Simulation summary

| crystal | system | method | min. Si-Si bond distance [Å] | longest Si–Si bond [Å] | d(Si_surf–Si_ads) [Å] |
|---|---|---|---|---|---|
| bare Si(100), with buckled dimers (p(2×2)) | surface Si atom (bonded to 3 Si, and to Si of the adsorbate; 0.3 Å below the adsorbate-free surface's top heavy atom; one of 2 alike) beside intact adsorbed SiF2, coverage 0.85 per nm² | r2SCAN+rVV10 | 2.36 | 2.45 | 2.39 |